Computed values

| formula | symmetry | functional | result |
|---|---|---|---|
| cubic Ni2Y2O7 | Fd-3m, #227 | r²SCAN+U | Y root mean square displacement (1D RMSD) at 0 K 0.036 Å; Ni root mean square displacement (1D RMSD) at 0 K 0.032 Å; O root mean square displacement (1D RMSD) at 0 K 0.051 Å |
| Li4MoO5 | P-1 | r2SCAN meta-GGA | Li root mean square displacement (1D RMSD) at 0 K 0.089 Å; Mo root mean square displacement (1D RMSD) at 0 K 0.034 Å; O root mean square displacement (1D RMSD) at 0 K 0.055 Å |
| orthorhombic BaKPO4 | Pnma, #62 | r2SCAN meta-GGA | K root mean square displacement (1D RMSD) at 0 K 0.062 Å; Ba root mean square displacement (1D RMSD) at 0 K 0.037 Å; P root mean square displacement (1D RMSD) at 0 K 0.043 Å; O root mean square displacement (1D RMSD) at 0 K 0.065 Å |
| hexagonal Cr3Ca5O12Cl | P6_3, #173 | r²SCAN+U | Ca root mean square displacement (1D RMSD) at 0 K 0.052 Å; Cr root mean square displacement (1D RMSD) at 0 K 0.042 Å; Cl root mean square displacement (1D RMSD) at 0 K 0.062 Å; O root mean square displacement (1D RMSD) at 0 K 0.064 Å |
| monoclinic Ba2N2F | C2/c, #15 | r2SCAN meta-GGA | Ba root mean square displacement (1D RMSD) at 0 K 0.039 Å; N root mean square displacement (1D RMSD) at 0 K 0.061 Å; F root mean square displacement (1D RMSD) at 0 K 0.078 Å |
| monoclinic PtCu2Er2Ba3O10 | C2/m, #12 | r2SCAN meta-GGA | Ba root mean square displacement (1D RMSD) at 0 K 0.037 Å; Er root mean square displacement (1D RMSD) at 0 K 0.030 Å; Cu root mean square displacement (1D RMSD) at 0 K 0.039 Å; Pt root mean square displacement (1D RMSD) at 0 K 0.026 Å; O root mean square displacement (1D RMSD) at 0 K 0.057 Å |
| RbK(BH4)2 | R-3m | r2SCAN meta-GGA | Rb root mean square displacement (1D RMSD) at 0 K 0.057 Å; K root mean square displacement (1D RMSD) at 0 K 0.068 Å; B root mean square displacement (1D RMSD) at 0 K 0.085 Å; H root mean square displacement (1D RMSD) at 0 K 0.161 Å |
| AuBe5-type Ni5Zr | F-43m, #216 | r2SCAN meta-GGA | Zr root mean square displacement (1D RMSD) at 0 K 0.035 Å; Ni root mean square displacement (1D RMSD) at 0 K 0.042 Å |